First-principles data

tetragonal Ag₄NiZn₃ (P4/mmm) | HSE06 | calculated electronic band gap: 0.00 eV
monoclinic Y₅ScN₆ (C2/m) | r2SCAN | lattice parameter a: 5.923 Å | unit cell dimension b: 10.26 Å | lattice parameter c: 5.920 Å | density ρ: 5.615 g/cc | average nearest-neighbour interatomic distance: 2.383 Å | angle between the a and c axes of the conventional cell: 109.5 °
tetragonal Hf₂Ti₂N₃ (I4/mmm) | MACE-MPA-0 (machine-learned potential) | lowest Γ-point phonon frequency excluding acoustic modes (imaginary reported as negative): 138.5 1/cm
hexagonal BaSrMg₄Ag₆ (P6/mmm) | HSE06 | atomic volume: 24.0 Å^3/atom
CuAl2AsTe2 (I-4m2) | r2SCAN | lowest Γ-point phonon frequency excluding acoustic modes (imaginary reported as negative): 58.77 1/cm
AlNbO4 (Cmmm), +2% biaxial strain in the (100) plane | HSE06 | calculated electronic band gap: 3.17 eV
rhombohedral NiSiO₃ (R3̄), -2.25% uniaxial strain parallel to [0001] | PBEsol+U | largest atomic spin magnetic moment: 1.790 μB
NiPdIn4 (P4/mmm) | HSE06 | atomic volume: 20.7 Å^3/atom